Simulation summary

Calculations on the C–Sc complex (C_O–Sc_Zr) in monoclinic ZrO₂ (space group P2₁/c) (charge 0, spin 1/2, on the O site with 3 Zr at a mean 2.09 Å, about C1 symmetry, nucleus: Zr with 6 O at 2.11 to 2.29 Å and 1 C at 2.22 Å, 2.22 Å from the atom with the most spin) with HSE06 (remark: this charge is never the stable one; the isotropic part is numerically unsure by about 3 MHz; the isotropic part lacks core polarization) yield a zirconium-91 principal hyperfine coupling (smallest in magnitude) of -15.5 MHz, a ⁹¹Zr hyperfine interaction tensor eigenvalue of second-largest magnitude of -18.7 MHz and a ⁹¹Zr hyperfine interaction tensor eigenvalue of greatest magnitude of -27.6 MHz.